Computed values

r2SCAN+rVV10//rev-vdW-DF2 run on surface reaction MoI4(ads) + SiH3(ads) → MoI3(ads) + SiH3I(ads) on Si-terminated tetragonal MoSi2(112) (remark: the same calculation in rev-vdW-DF2 missed its lab check; a lower path, on which other bonds change too, may exist; no saddle, as the path falls straight to the products; further bonds break past the saddle) finished: energy of the highest point on the proposed path relative to the reactants adsorbed separately = 0.42 eV
r2SCAN+rVV10//rev-vdW-DF2 run on MoCl4* + H* → MoCl3* + HCl* over Mo(110) at an H precoverage of 5.3 per nm², 1.12 nm² cell (remark: the same calculation in rev-vdW-DF2 missed its lab check on clean surfaces' barriers; it may split as it lands; no saddle, and the path may rise further) finished: energy of the highest point on the proposed path relative to the reactants adsorbed separately = 2.69 eV
r2SCAN+rVV10//rev-vdW-DF2 run on the reaction Me-amd* + HI* → HMe-amd* + I* on Cu(111), HMe-amd: N,N'-dimethylacetamidine, Me-amd: N,N'-dimethylacetamidinate (remark: the same calculation in rev-vdW-DF2 missed its lab check; probably too high; no saddle, as the path falls straight to the products; the top lies below the separated reactants or products) finished: energy of the highest point on the proposed path relative to the reactants adsorbed separately = -0.08 eV
rev-vdW-DF2 run on surface reaction HBr* + O* → OH* + Br* on the Si-terminated Mo3Si(110) surface (remark: this method missed its lab check; no saddle was found on the path; the top lies below the separated reactants or products) finished: energy of the highest point on the proposed path relative to the reactants adsorbed separately = -0.08 eV
rev-vdW-DF2 run on the reaction PtF6* + SiH3* → PtF5* + SiH3F* on Si-terminated PtSi(011) (axes b < a < c) (remark: this method missed its lab check; no saddle, as the path falls straight to the products; further bonds break past the saddle) finished: energy of the highest point on the proposed path relative to the reactants adsorbed separately = 0.41 eV
RPBE//rev-vdW-DF2 run on the reaction IrCl3* + AlH2* → AlH2Cl* + IrCl2* on Ir(111) (remark: a bond is so stretched that an adsorbate may be little more than its pieces; no saddle, as the path falls straight to the products) finished: energy of the highest point on the proposed path relative to the reactants adsorbed separately = 0.42 eV
rev-vdW-DF2 run on elementary step H2* + Cl* → HCl* + H* on CoSi(100) with mixed Co/Si termination (remark: this method missed its lab check; no saddle was found on the path) finished: energy of the highest point on the proposed path relative to the reactants adsorbed separately = 1.14 eV
optB88-vdW//rev-vdW-DF2 run on reaction AlF* + H* → Al* + HF* on Al/Ni-terminated NiAl(110) (remark: the same calculation in rev-vdW-DF2 missed its lab check; no saddle was found on the path; the top lies below the separated reactants or products) finished: energy of the highest point on the proposed path relative to the reactants adsorbed separately = 2.32 eV
r2SCAN+rVV10//rev-vdW-DF2 run on the reaction WCl6* + SiH3* → WCl5* + SiH3Cl* on Si-terminated tetragonal WSi2(112) (remark: the same calculation in rev-vdW-DF2 missed its lab check; no saddle, as the path falls straight to the products) finished: energy of the highest point on the proposed path relative to the reactants adsorbed separately = 0.11 eV
optB88-vdW//rev-vdW-DF2 run on reaction acac* + HI* → Hacac* + I* on Rh(111), Hacac: acetylacetone (enol), acac: acetylacetonate (remark: the same calculation in rev-vdW-DF2 missed its lab check; no saddle, as the path falls straight to the products; the top lies below the separated reactants or products) finished: energy of the highest point on the proposed path relative to the reactants adsorbed separately = -0.06 eV
rev-vdW-DF2 run on the reaction AlH3Br* + TiBr3* → TiHBr3* + AlH2Br* on Al-terminated Al3Ti(110) (remark: this method missed its lab check; the program warned about an electronic state; no saddle was found on the path) finished: energy of the highest point on the proposed path relative to the reactants adsorbed separately = 0.21 eV
rev-vdW-DF2 run on the reaction ScBr* + H* → Sc* + HBr* on Al/Sc-terminated Al3Sc(111) (remark: this method missed its lab check; no saddle, and the path may rise further) finished: energy of the highest point on the proposed path relative to the reactants adsorbed separately = 3.01 eV
RPBE//rev-vdW-DF2 run on NH3* + F* -> NH2* + HF* step on the Si-terminated NiSi2(111) slab (remark: no saddle was found on the path; the top lies below the separated reactants or products) finished: energy of the highest point on the proposed path relative to the reactants adsorbed separately = 0.98 eV
RPBE//rev-vdW-DF2 run on reaction HI* + O* → OH* + I* on Co(0001) (remark: no saddle, as the path falls straight to the products) finished: energy of the highest point on the proposed path relative to the reactants adsorbed separately = 0.08 eV
optB88-vdW//rev-vdW-DF2 run on the reaction Al(CH3CH(CH2)CH3)3* + RhF6* → Al(CH3CH(CH2)CH3)3F* + RhF5* on Al/Rh-terminated RhAl(110) (remark: the same calculation in rev-vdW-DF2 missed its lab check; no saddle, as the path falls straight to the products; further bonds break past the saddle; the top lies below the separated reactants or products) finished: energy of the highest point on the proposed path relative to the reactants adsorbed separately = -2.21 eV
r2SCAN+rVV10//rev-vdW-DF2 run on surface reaction AlH3Cl* + RuCl3* ⟶ RuHCl3* + AlH2Cl* on the Al-terminated RuAl(100) slab (remark: the same calculation in rev-vdW-DF2 missed its lab check; a bond is so stretched that an adsorbate may be little more than its pieces; the barrier may be far too high, as the path may not begin at the reactant's lowest pose; no saddle was found on the path) finished: energy of the highest point on the proposed path relative to the reactants adsorbed separately = 0.88 eV